Simulation summary

Crystal, Space group, System, Functional, Result
WMn, Cmm2, "(010) facet, 8.5 Å film", DFT (PBEsol), E_surf 3.14 J/m2
wolframite indium orthotantalate, P2/c, -, HSE03, calculated E_gap 5.07 eV